First-principles data

| formula | case | theory | remark | result |
|---|---|---|---|---|
| clean TiN(100) | reaction MoCp2H2 → MoH2(C5H5)* + C5H5* (MoCp2H2 = bis(cyclopentadienyl)dihydridomolybdenum) at a full inhibitor layer of bis(dimethylamino)dimethylsilane (bound by SiMe2(NMe2)2 → SiC4H12N* + C2H6N*; 1.1 per nm²), 1.78 nm² cell, gas at 10 Pa | transition-state theory on r²SCAN+rVV10 | not checked against measurements; with estimated vibrations | log10(k_−1/s⁻¹) for the reverse step at 250 °C -3.1; log10 of the reaction probability at 250 °C -18.1 |
| OH-terminated amorphous HfO2 (6.7 OH nm⁻²) | reaction O-H* + Hf(NMe2)4 → O-Hf(NMe2)3* + HNMe2 (Hf(NMe2)4 = tetrakis(dimethylamido)hafnium) at a full inhibitor layer of hexamethyldisilazane (bound by SiMe3(NHSiMe3) + H* → SiC3H9* + SiC3H11N; 2.5 per nm²), 1.19 nm² cell, gas at 10 Pa | transition-state theory on optB88-vdW//r²SCAN+rVV10 | not checked against measurements; a surface atom is drawn up, over an unknown barrier; one patch of a glass that a learned potential made; the top may be a constrained point on the way into the layer; with estimated vibrations | log10(k_−1/s⁻¹) for the reverse step at 250 °C 4.4 |
| pristine W(110) | reaction APTES → Si(OEt)2(C3H8N)* + OEt* (APTES = (3-aminopropyl)triethoxysilane), 1.13 nm² cell, gas at 10 Pa | transition-state theory on optB88-vdW//r²SCAN+rVV10 | r2SCAN+rVV10 missed its lab check on sticking probabilities | log10(k_−1/s⁻¹) for the reverse step at 250 °C 2.6; log10 of the reaction probability at 250 °C 0.0 |
| OH-terminated amorphous Al2O3 (7.2 OH nm⁻²) | reaction O-H* + Mo(PhEt)2 → O-Mo(PhEt)(PhEt·H)* (Mo(PhEt)2 = bis(ethylbenzene)molybdenum) at a full inhibitor layer of (dimethylamino)trimethylsilane (bound by SiMe3(NMe2) + H* → SiC3H9* + C2H7N; 2.7 per nm²), less one molecule per cell,, 1.11 nm² cell, gas at 10 Pa | transition-state theory on r²SCAN+rVV10 | not checked against measurements; one patch of a glass that a learned potential made; the slab has a lower form; with estimated vibrations | log10(k_−1/s⁻¹) for the reverse step at 250 °C 9.8 |
| pristine Mo(110) | reaction C4H9S* → C4H9* + S* at a full inhibitor layer of butanethiol (bound by BuSH → C4H9S* + ½ H2; 5.9 per nm²), 1.54 nm² cell | transition-state theory on optB88-vdW//r²SCAN+rVV10 | r2SCAN+rVV10 missed its lab check on layers' densities and losses; a structure isn't fully relaxed; the products may lie far above their lowest places | log10(k_−1/s⁻¹) for the reverse step at 250 °C 6.7 |
| pristine Ru(0001) | reaction C2H5O* + H2 → EtOH + H* at a full inhibitor layer of ethanol (bound by EtOH → C2H5O* + ½ H2; 5.7 per nm²), 1.57 nm² cell, gas at 10 Pa | transition-state theory on rev-vdW-DF2//r²SCAN+rVV10 | r2SCAN+rVV10 missed its lab check on layers' densities and losses; a barrierless path may exist; a higher saddle may lie on the way | log10(k_−1/s⁻¹) for the reverse step at 250 °C 7.7; log10 of the reaction probability at 250 °C -3.4 |
| clean C54-TiSi2(001) | reaction Si(nPr)(OMe)3 → C6H15O3Si* + H* (by C-H scission; Si(nPr)(OMe)3 = trimethoxy(propyl)silane), 1.57 nm² cell, gas at 10 Pa | transition-state theory on r²SCAN+rVV10 | this method missed its lab check on sticking probabilities; a lower, reacted state exists; the slab has a lower form; with estimated vibrations | log10(k_−1/s⁻¹) for the reverse step at 250 °C 10.2; log10 of the reaction probability at 250 °C -0.5 |
| OH-terminated amorphous SiO2 (4.1 OH nm⁻²) | reaction O-H* + MoOCl4 → O-MoOCl3* + HCl at a full inhibitor layer of bis(dimethylamino)dimethylsilane (bound by SiMe2(NMe2)2 + H* → SiC4H12N* + C2H7N; 2.1 per nm²), less one molecule per cell,, 1.45 nm² cell, gas at 10 Pa | transition-state theory on rev-vdW-DF2//r²SCAN+rVV10 | not checked against measurements; one patch of a glass that a learned potential made; the reference layer relaxed to a lower form; the slab has a lower form; with estimated vibrations | log10(k_−1/s⁻¹) for the reverse step at 400 °C 8.6; log10 of the reaction probability at 400 °C -6.5 |
| Co native oxide surface model: wurtzite CoO(0001), 5.7 OH/nm², all bridging | reaction HfCl4 → HfCl3* + Cl* at a full inhibitor layer of aniline (bound by aniline + OH* → C6H6N* + H2O; 3.6 per nm²), 1.40 nm² cell, gas at 10 Pa | transition-state theory on HSE06-D3(BJ)//r²SCAN+rVV10 | not checked against measurements; from a constrained structure, not a true saddle; other bonds change too; the constraint may raise the top; with estimated vibrations | log10(k_−1/s⁻¹) for the reverse step at 250 °C 3.4 |